Computed values

r2SCAN+rVV10 gives Cs$_5$Re$_3$S$_7$ (No. 8) a heat of formation of -1.09 eV per atom. r2SCAN+rVV10 predicts that C30H16N4 (P-1) has a hole effective mass m$_h$* at 11° from the b* axis of 1.7 m_e and a valence-band hole effective mass at an angle of 10° to c of 4.3 m_e. r2SCAN+rVV10 gives BaBi$_4$In$_3$ (No. 12) a bulk modulus B of 40 GPa. r2SCAN meta-GGA gives As$_2$HfSc$_2$ (No. 127) a bulk modulus B of 105 GPa. r2SCAN+rVV10 gives CuKSe$_3$Y (No. 11) a spectral width of the hyperbolic regime of 0.00 eV and an interband ε$_2$ averaged over 800–2500 nm of 3.4. r2SCAN meta-GGA predicts that GeIrLaSi (No. 63) has a C11 of 176 GPa, a C12 of 76.9 GPa, a C13 of 79.6 GPa, a C22 of 214 GPa, a C23 of 98.6 GPa and a C33 of 189 GPa. r2SCAN shifted to the HSE06 gap predicts that Ba$_2$N$_8$Si$_5$ (No. 31) has a direct absorption onset at α = 1 μm⁻¹ of 4.49 eV, a calculated onset–gap separation (E$_{onset}$ − E$_{gap}$) of 0.37 eV, a direct absorption onset at α = 10 μm⁻¹ of 5.20 eV, an optical absorption coefficient for vertical transitions at a wavelength of 589 nm of 0.00 per μm and a maximum theoretical PV efficiency for a 0.5-micrometer-thick absorber (direct absorption only) of 0.0 %. r2SCAN+rVV10 shifted to the HSE06 gap gives AcIPd (No. 166) a calculated onset–gap separation (E$_{onset}$ − E$_{gap}$) of 0.06 eV, a direct absorption onset at α = 10 μm⁻¹ of 0.69 eV, an optical absorption coefficient for vertical transitions at a wavelength of 589 nm of 36 per μm and a maximum theoretical PV efficiency for a 0.5-micrometer-thick absorber (direct absorption only) of 17.0 %. r2SCAN meta-GGA predicts that AlLa$_3$Pd$_6$Zn$_2$ (No. 164) has a heat of formation of -0.72 eV per atom. r2SCAN+rVV10 gives SrAgSb2 (P4/nmm) an occupation n_4d per Ag atom of 9.8, a centroid of the occupied Ag 4d PDOS (E$_F$ = 0) of -4.75 eV, an occupation n_5s per Sb atom of 1.8, a centroid of the occupied Sb 5s PDOS (E$_F$ = 0) of -8.95 eV, an occupation n_5p per Sb atom of 3.9 and a centroid of the occupied Sb 5p PDOS (E$_F$ = 0) of -2.13 eV. r2SCAN meta-GGA gives Ni$_3$Ru$_3$V$_2$ (No. 47) (remark: metallic, and in good metals electrons carry most of the heat) a ratio of bulk to shear moduli (K/G) of 2.02, a longitudinal wave speed c$_L$ of 6.69 km s⁻¹, a transverse sound velocity of 3.66 km s⁻¹, a Debye-averaged speed of sound of 4.08 km s⁻¹, a T$_D$ of 528 K and a minimum lattice contribution to the thermal conductivity of 1.5 W m⁻¹ K⁻¹. r2SCAN+rVV10 predicts that I$_6$In$_3$K$_2$Rb (No. 12) has an atomic volume of 43.3 A^3/atom.